{"formula": "surface-fluorinated monoclinic HfO2(001) bearing 7.6 bridging fluorine atoms per square nanometer", "case": "surface Hf atom (bonded to 4 O and 2 F, and to O of the adsorbate; 1.0 Å below the adsorbate-free surface's top heavy atom) beside reacted hexafluoroacetylacetone (enol) (split into C5HF6O2 (on Hf) and H (on O)), adsorption density 0.95 nm⁻²", "xc": "r2SCAN on r2SCAN+rVV10 geometries", "remark": "one of several forms of this termination; the surface is metastable, as it has a lower form; other products may be lower", "Hf Bader charge (ground state) [e]": 2.69, "final-state partial charge on Hf from Bader analysis, including the charge of the core hole [e]": 2.85}